Computed values

According to GFN1-xTB (tight binding), SnSi3Ge4 [P-43m] (remark: doubtful: the gap is so narrow that the bands may be crossed or inverted) has a computed direct gap Eg,dir of 0.132 eV.
According to r²SCAN, HfZrNb2O8 [Amm2] (+2% biaxial strain in the (001) plane) has a volume per atom of 11 Å³ per atom.
At the GGA-PBE level, pyrochlore Hg2Ta2O7 (remark: doubtful: it includes the strain energy of another functional's geometry) shows an E_form of -2.0 eV atom⁻¹.
According to GGA-PBEsol, GaAlN2 [P4/mmm] (-0.8% biaxial strain in the (001) plane) has a (001) out-of-plane strain of 0.723 %.